Calculated properties

Compound & Symmetry & Case & Functional & Surface energy per unit area [J m-2] \\
\hline
ThAsS & P4/nmm & (100) surface, 7.9 Å film & MACE-MPA-0 (machine-learned potential) & 0.90 \\